GaB3N4 (space group Cm) by RPA@r²SCAN => GaN–BN mixing energy (P63mc endmembers as reference) 337.8 meV/atom